MnCuCs2Cl6 in I4/mmm, (100) surface, 3.6-Å-thick slab by r2SCAN+rVV10 => CBM depth below vacuum 5.0 eV
Al7La2Mg in P-4m2, Cd_Al (site 1 of 5), on 1 of 28 sublattice sites by r2SCAN meta-GGA => unit cell dimension a 4.398 Å, c lattice constant 11.34 Å, average bond length at the dopant site (8 nearest neighbors) 2.934 Å, relative change in mean atomic volume 0.500 %
Nb3As2P in Imm2, (010) surface, 5.1-Å-thick slab by HSE06 hybrid DFT => electronic DOS in a window of about ±0.2 eV centered on the Fermi energy 0.604 states/eV per atom
Cu5Rh2 in P-1, Zn_Cu (next to 8 Cu and 4 Rh), on 1 of 20 sublattice sites by optPBE-vdW => electronic DOS in a window of about ±0.4 eV centered on the Fermi energy 0.919 states/eV per atom
MoIr, (110) film, about 10 Å thick ({100} on the underlying cubic axes), with Cu for the outermost Ir by DFT (PBEsol) => electronic DOS in a window of about ±0.2 eV centered on the Fermi energy 0.949 states/eV per atom
Ba2Cu3Se2O2 in I4/mmm, (100) surface, 4.0 Å film by HSE06 hybrid DFT => calculated band gap 0.0 eV
ordered Cs0.5K0.5O4Br in R-3m by SevenNet-l3i5 (machine-learned potential) => ΔEf -0.4 eV atom⁻¹
Ni6Fe5Mn in C2/m, (100) surface, 6.1-Å-thick slab by r2SCAN meta-GGA => work function 4.9 eV
KCaBr3 (potassium calcium bromide) in R-3, Br_Ca^0, simulation box of 30 atoms by DD-PBE0 => calculated widest DOS gap near the Fermi level EF 3.854 eV, calculated ε(lowest unoccupied) − ε(highest occupied) 2.896 eV, total spin moment ms of the cell 3 μB, maximum local spin moment 1.136 μB
ordered HfZr0.5Ti0.5O in C2/m by vdW-DF-cx => electronic DOS in a window of about ±0.4 eV centered on the Fermi energy 0.337 states/eV per atom
Co4YBaP4 in P4/mmm, (101) surface, 3.5-Å-thick slab by HISS (remark: doubtful) => work function 4.3 eV
In4PdPt2 in R-3m by DFT (PBEsol) => bulk modulus K 107 GPa
MgZrPd in P31m, neutral Pd-on-Mg antisite, 27-atom cell, from the pure elements by r2SCAN meta-GGA => E_f -0.8 eV
Co4PtNi2 in R3m, (11-20) surface, 5.1 Å film by DFT (PBEsol) (remark: doubtful: the cell isn't fully relaxed) => electronic DOS in a window of about ±0.2 eV centered on the Fermi energy 1.253 states/eV per atom, near-EF spin polarization -70.58 %, maximum local spin moment 1.983 μB
GaHg2CuTe4 in I-42m, Sb_Te, on 1 of 16 sublattice sites by HSE06 hybrid DFT => calculated widest DOS gap near the Fermi level EF 0.393 eV, calculated ε(lowest unoccupied) − ε(highest occupied) 0.000 eV
Mg5Sb in Cmmm, (100) surface, 4.4-Å-thick slab by PBEsol+D3(BJ) (remark: doubtful: it includes the strain energy of another functional's geometry) => surface formation energy 1.0 J/m^2
YBO2Se in Cmc21, (100) surface, 11.2 Å film by DFT-LDA => IP 5.4 eV
CuAg5 in Amm2 by TASK => calculated band gap 0.0 eV
NiVGe in P2_1/m by PBEsol+DMFT => largest persistent d-electron local moment in the paramagnet 0.162 μB, maximum short-time (τ = 0) d-shell moment 1.863 μB, effective mass enhancement 1.337
chalcopyrite silver aluminum telluride, As_Al, on 1 of 8 sublattice sites by r2SCAN meta-GGA => unit cell dimension a 6.420 Å, c lattice constant 12.10 Å, average bond length at the dopant site (4 nearest neighbors) 2.795 Å, relative change in mean atomic volume 1.258 %
InS (indium monosulfide), 2D sheet by DFT-LDA => CBM depth below vacuum 4.9 eV
ordered Sc0.25Ga0.5Al0.25N in Pm by DFT (PBEsol) => bulk modulus K 176 GPa
ZnBa2PAs in P2_1/m by r2SCAN meta-GGA => ΔEf -1.1 eV atom⁻¹
InScSe2 in R3m, (11-20) surface, 5.7-Å-thick slab by HISS+SOC (remark: doubtful: it includes the strain energy of another functional's geometry) => surface formation energy 0.5 J/m^2